Simulation summary

barium zinc tantalum oxide (Ba$_{3}$ZnTa$_{2}$O$_{9}$) (space group P$\bar{3}$m1, no. 164) by HSE06 => calculated smallest valence-to-conduction band separation at the same k-point 5.21 eV, calculated band gap with SOC 4.96 eV, density 7.93 g/cm3, formation energy with respect to competing phases -32 meV per atom; vs experiment: density 7.944 g/cm³ (perovskite, theoretical density from lattice constants)